{"formula": "VHf2S6", "sg": "C2/m, #12", "case": "+1.2% biaxial strain in the (010) plane", "xc": "PBE+D3(BJ)", "electronic density of states near the Fermi level (within about 0.2 eV) [states/eV per atom]": 0.459, "spin polarization P close to the Fermi level [%]": 94.75, "largest single-site spin moment (m_max) [μ_B]": 1.002, "strain-induced change in total energy [meV atom⁻¹]": 1.505, "mean in-plane normal stress in the tension-positive convention [GPa]": 1.133}
{"formula": "ordered InAs0.75P0.25", "sg": "P-43m, #215", "xc": "HSE06 hybrid DFT", "computed E_g (direct) [eV]": 0.378}
{"formula": "WSbBr", "sg": "P-6m2", "xc": "rev-vdW-DF2", "volumetric mass density [g cm⁻³]": 9.595, "nearest-neighbor distance averaged over all atoms [angstrom]": 2.749, "cell length a [angstrom]": 3.221, "cell length c [angstrom]": 14.85, "⟨d⟩ from the Sb site to its 3 NNs [angstrom]": 2.816}
{"formula": "rubidium manganese bromide (RbMnBr3)", "sg": "P6_3/mmc, #194", "case": "spins alternating (0001) planes", "xc": "LDA+U", "largest single-site spin moment (m_max) [μ_B]": 4.536, "experiment": "RbMnBr3 (CsNiCl3 type, P63/mmc): ordered moment 3.6 μB (for Mn, extrapolated to 0 K, neutron diffraction)"}
{"formula": "TaHfSi2", "sg": "Pmmm, #47", "xc": "GGA-PBEsol", "atomic volume [Å3/atom]": 16.2}
{"formula": "Mo2Ta2O11", "sg": "R-3m, #166", "case": "at 2 GPa", "xc": "DFT-LDA", "atomic volume [Å3/atom]": 13.8}
{"formula": "indium monosulfide (InS)", "sg": "P-6m2, #187", "xc": "PBE+D3(BJ)", "Hill-averaged shear modulus G_H [GPa]": 16.55, "VRH-averaged elastic modulus E [GPa]": 41.84, "C11 [GPa]": 74.16, "C12 [GPa]": 26.42, "C13 [GPa]": 13.60}
{"formula": "NbCoLa2S6", "sg": "P4/mmm, #123", "xc": "GGA-PBE", "electronic density of states near the Fermi level (within about 0.2 eV) [states/eV per atom]": 0.679, "spin polarization P close to the Fermi level [%]": 3.97}
{"formula": "CdBaOS", "sg": "Cmcm, #63", "case": "on the lattice of BaZnOS", "xc": "r2SCAN meta-GGA", "lowest zone-centre optic mode frequency (negative when imaginary) [cm^-1]": -64.81, "relative permittivity ε_r (electronic contribution, averaged over directions)": 5.153, "n_avg (long-wavelength limit, mean over directions)": 2.270}
{"formula": "MoRe2O9", "sg": "I4/mmm, #139", "case": "I4/mmm order with 67% unlike pairs", "xc": "DFT-LDA", "computed band gap [eV]": 0.00}
{"formula": "PbGeSTe", "sg": "R3m, #160", "xc": "GGA-PBEsol", "remark": "without LO-TO splitting", "ω_max(Γ) [cm^-1]": 187}
{"formula": "CoPd3Ni2", "sg": "Amm2", "xc": "GGA-PBE", "atomic volume [Å3/atom]": 13.3}
{"formula": "ordered ZrSe1.5S0.5", "case": "ultrathin sheet, +3% biaxial strain in its plane", "xc": "GFN1-xTB (tight binding)", "remark": "doubtful", "electron effective mass [m_0]": 1.24}
{"formula": "Co7Mn", "sg": "Pmm2, #25", "xc": "DFT-LDA", "remark": "doubtful", "magnetization M [Bohr magnetons per atom]": 0.96}
{"formula": "ordered Sn0.5Si0.5C", "sg": "P-4m2, #115", "case": "-1% biaxial strain in the (100) plane", "xc": "GW (G₀W₀@PBE)", "computed band gap [eV]": 1.64}
{"formula": "ordered Sn0.5Ge0.5S0.5Se0.5", "sg": "Pm, #6", "case": "+0.75% shear strain between [010] and [100]", "xc": "HSE06@PBE", "computed band gap [eV]": 0.96}